Simulation summary

- Sc₃GeN (Pm3̄m, #221), external pressure of 3 GPa: N12 atomic volume 15.5 Å^3/atom
- Al₅In₂As₄P₃ (R3m, #160), external pressure of 2 GPa: GGA-PBEsol effective mass of electrons 0.34 m_0